MnRu$_{2}$Ir$_{5}$ intermetallic in I4/mmm, #139 / r2SCAN / bandgap calculated with spin–orbit coupling (SOC) 0.00 eV